When LiNbO3-type FeInO3 [R3c] (transition: Néel) is calculated with HSE06 fit to orders, Monte Carlo, the Néel temperature TN from a fit to HSE06 energies of magnetic orderings is 404 K.
When Ba₂CuInS₄ [C222] is calculated with r2SCAN, the ρ_calc is 4.90 g/cm3, the signed distance to the hull of all other phases (positive above) is 116 meV/atom and the E_coh per atom is 4.21 eV atom⁻¹.
We ran r2SCAN on LaGe3N5 [P21/c] and found that its computed band gap is 2.66 eV.
We ran r2SCAN on Zr₂Co₃Al [R3̄m] and found that its cell volume per atom is 14.8 A^3/atom.
Measurements on AlPO4 (phase not stated) find an optical gap of 8.1 eV. When berlinite (AlPO4) [P3121] is calculated with HSE06, the computed band gap is 7.72 eV.
We ran r2SCAN on the (104) surface of LaMnCuGe2 [I-4m2] and found that its E_surf is 1.07 J/m2.
We ran r2SCAN on MgTa₂O₄ [Pbcn] (spin-restricted) and found that its ρ_calc is 9.62 g/cm3 and its E_coh per atom is 6.86 eV atom⁻¹.
We ran r²SCAN+rVV10 on CuPdTe₃ [P3̄m1] and found that its formation enthalpy is -0.23 eV atom⁻¹.